Within HSE06@PBE, monoclinic NaLiSi2 (C2/c) is found to have a theoretical smallest direct gap of 1.337 eV.

Within GFN1-xTB (tight binding), rhombohedral WTi3C4 (R-3m) ((0001) biaxial strain, ε = -2%) is found to have a volume of 9.3 Å³ per atom.

stannite Cu2HgGeS4 (I-42m) ((001) biaxial strain, ε = +1%) was studied in r2SCAN, where its theoretical band gap equals 0.23 eV. When unstrained Cu2HgGeS4 (high-temperature orthorhombic, Pmn21) is measured, the band gap is 1.6 eV.

Within rev-vdW-DF2, monoclinic manganese phosphorus trisulfide (MnPS3) (C2/m) ((001) biaxial strain, ε = +0.8%) is found to have a net magnetic moment of 0.00 μB per atom.